GeSb₂Se₄, Te dopant on a Se site (Te(Se)) (site 4 of 4) in a sheet, site fraction 1/16 / HSE06@PBE (remark: doubtful: the step to a band edge, which was taken from another method's bands, may not hold here) / ionization potential 4.96 eV